Simulation summary

crystal & space group & functional & formation energy [eV/atom] \\
\hline
PuNpRb$_{2}$Br$_{8}$ & No. 2 & r2SCAN+rVV10 & -1.92 \\
EuSrSi & No. 62 & r²SCAN & -0.50 \\
RhLuGe & No. 62 & r²SCAN & -1.04 \\
Co4CuAl12 & C2/m & r²SCAN & -0.37 \\